- Ge3 La2 Zn6 in P-62m, electron carriers: r2SCAN+SOC (remark: The undoped crystal's own electrons and holes change the coefficient by 10 μV/K or more up to 10²¹ per cm³ at 300 K, up to 10²¹ at 600 K and up to 10²¹ at 900 K, and the second set's often at heavier doping and lower temperature too. Those values hang on the overlap, and on giving electrons and holes the same relaxation time. r2SCAN can close a real gap. HSE06 gives these bands no gap) S (300 K, doping 1e+18 cm⁻³) -38 μV/K, S (300 K, doping 1e+19 cm⁻³) -38 μV/K, S (300 K, doping 1e+20 cm⁻³) -39 μV/K, S (300 K, doping 1e+21 cm⁻³) -22 μV/K
- Cl12 Co1 Sc7 in R-3, hole transport: r2SCAN+SOC (remark: The undoped crystal's own electrons and holes change the coefficient by 10 μV/K or more up to 10¹⁹ per cm³ at 300 K, up to 10²¹ at 600 K and up to 10²¹ at 900 K, and the second set's often at heavier doping and lower temperature too. Those values hang on the gap, and on giving electrons and holes the same relaxation time. r2SCAN usually makes a gap too narrow. HSE06 gives these bands a gap of 0.65 eV) S (300 K, doping 1e+18 cm⁻³) 356 μV/K, S (300 K, doping 1e+19 cm⁻³) 393 μV/K, S (300 K, doping 1e+20 cm⁻³) 329 μV/K, S (300 K, doping 1e+21 cm⁻³) 140 μV/K
- SrNbO2N in Ima2, electrons: HSE06+SOC S (300 K, doping 1e+18 cm⁻³) -424 μV/K, S (300 K, doping 1e+19 cm⁻³) -232 μV/K, S (300 K, doping 1e+20 cm⁻³) -84 μV/K, S (300 K, doping 1e+21 cm⁻³) -49 μV/K
- Mo1 P2 in Cmc21, hole transport: HSE06+SOC S (300 K, doping 1e+18 cm⁻³) 3 μV/K, S (300 K, doping 1e+19 cm⁻³) 3 μV/K, S (300 K, doping 1e+20 cm⁻³) 3 μV/K, S (300 K, doping 1e+21 cm⁻³) 5 μV/K
- C4H12CaO10 in P-1, electron carriers: HSE06+SOC (remark: The electrons are so heavy that they may hop rather than move in bands, which the calculation assumes) S (300 K, doping 1e+18 cm⁻³) -683 μV/K, S (300 K, doping 1e+19 cm⁻³) -485 μV/K, S (300 K, doping 1e+20 cm⁻³) -288 μV/K, S (300 K, doping 1e+21 cm⁻³) -106 μV/K
- Ga1 O6 Sb1 Sr2 in Fm-3m, hole transport: r2SCAN+SOC S (300 K, doping 1e+18 cm⁻³) 711 μV/K, S (300 K, doping 1e+19 cm⁻³) 513 μV/K, S (300 K, doping 1e+20 cm⁻³) 318 μV/K, S (300 K, doping 1e+21 cm⁻³) 142 μV/K
- As2 S1 Se2 in R-3m, electron carriers: HSE06+SOC S (300 K, doping 1e+18 cm⁻³) -292 μV/K, S (300 K, doping 1e+19 cm⁻³) -134 μV/K, S (300 K, doping 1e+20 cm⁻³) -85 μV/K
- Hf1 Pd4 Sb4 Zr2 in I-42m, hole transport: r2SCAN+SOC (remark: The undoped crystal's own electrons and holes change the coefficient by 10 μV/K or more up to 10¹⁸ per cm³ at 600 K and up to 10¹⁹ at 900 K, and the second set's often at heavier doping and lower temperature too. Those values hang on the gap, and on giving electrons and holes the same relaxation time. HSE06 gives these bands a gap of 0.77 eV) S (300 K, doping 1e+18 cm⁻³) 555 μV/K, S (300 K, doping 1e+19 cm⁻³) 363 μV/K, S (300 K, doping 1e+20 cm⁻³) 200 μV/K, S (300 K, doping 1e+21 cm⁻³) 69 μV/K